DFT results

When a sheet of rhombohedral UO2F2 (#166) (2 layers) is calculated with SOGGA (remark: doubtful), the effective mass of electrons is 8.19 m_0.
We ran PBEsol on Pb2ScBiO6 (R-3) and found that its effective mass of electrons is 0.54 m_0.
We ran vdW-DF-C09 on monoclinic PbAl2TiO6 (#15) and found that its effective mass of electrons is 1.51 m_0.
We ran r²SCAN+D3(BJ) on monoclinic Sb5As3Se12 (#6) and found that its effective mass of electrons is 0.35 m_0.
When monoclinic Sn4Ge4Se5Te3 (#6) is calculated with TPSS, the effective mass of electrons is 0.22 m_0.
When a sheet of LuOBr (R-3m) (2 layers) is calculated with r²SCAN+D4, the effective mass of electrons is 0.88 m_0.
We ran HISS+SOC on trigonal LaAlWO6 (#149) and found that its effective mass of electrons is 1.24 m_0.
When triclinic Pb6Te3SeBr4 (#1) is calculated with PBEsol, the effective mass of electrons is 0.26 m_0.
When a sheet of triclinic Sn3Se2S4 (#2) (2 layers) is calculated with rev-vdW-DF2 (remark: doubtful), the effective mass of electrons is 0.36 m_0.
When a sheet of trigonal MgMn2O8 (#164) (2 layers) is calculated with HSE06+D3 (remark: doubtful), the effective mass of electrons is 5.90 m_0.
When tetragonal SrCaCr2O8 (#119) is calculated with HSEsol, the effective mass of electrons is 1.28 m_0.
We ran LDA on triclinic NbSe2Cl2 (#2) and found that its effective mass of electrons is 1.20 m_0.
When monoclinic As2S2O (#5) is calculated with rev-vdW-DF2 (remark: doubtful), the effective mass of electrons is 0.40 m_0.
When tetragonal Be2SeTe (#122) is calculated with PBEsol (remark: doubtful), the effective mass of electrons is 0.33 m_0.
We ran r²SCAN+rVV10 on triclinic AuN2Se (#2) (remark: doubtful) and found that its effective mass of electrons is 0.86 m_0.
When a sheet of monoclinic SnPt2O6 (#12) (2 layers) is calculated with r²SCAN+D3(BJ) (remark: doubtful), the effective mass of electrons is 1.08 m_0.
We ran r²SCAN on cubic MgBe7C4 (#215) and found that its effective mass of electrons is 0.29 m_0.
We ran LDA on trigonal Zn6Te5S (#157) and found that its effective mass of electrons is 0.09 m_0.
We ran HISS on a sheet of Cu2SnCl6 (R3) (1 layer) and found that its effective mass of electrons is 0.75 m_0.
We ran r²SCAN on rhombohedral Cu3TaSSe3 (#160) and found that its effective mass of electrons is 1.09 m_0.
When Cs2RbTaS2Se2 (Fmm2) is calculated with LDA, the effective mass of electrons is 0.85 m_0.
When monoclinic MgCdI4 (#10) is calculated with r²SCAN, the effective mass of electrons is 0.42 m_0.
We ran r²SCAN on trigonal Ba6As4BiSb (#157) and found that its effective mass of electrons is 0.29 m_0.
When a sheet of trigonal BSe (#164) (3 layers) is calculated with r²SCAN+D4, the effective mass of electrons is 0.33 m_0.